First-principles data

vapor-phase conversion of WBr5 and Al(CH3)3 into W(CH3)Br4 and Al(CH3)2Br by exchange of ligands
functional: ωB97X-D3(BJ)
d(W–C) of the new bond in the first product: 2.09 Å
Mayer bond order of the first product's new tungsten–carbon bond: 1.12
Hirshfeld atomic charge of tungsten in product 1: 0.44 e
new Al–Br bond length in the second product: 2.27 Å
Al–Br Mayer bond order in the second product (new bond): 1.12
charge on the aluminum centre in the second product by Hirshfeld partitioning: 0.55 e